DFT results

Cu2NiGe in Pmmn, (201) surface, no spin; r2SCAN; work function: 4.77 eV
Ga-Al compound Ga2Al7 in No. 123; r2SCAN; formation energy: 0.02 eV/atom
Bi2TiO5 in Cmc21, (310) surface; r2SCAN; surface energy: 0.63 J/m²
scandium aluminum carbide ScAl3C3 in No. 62; HSE06; theoretical min. direct gap: 1.00 eV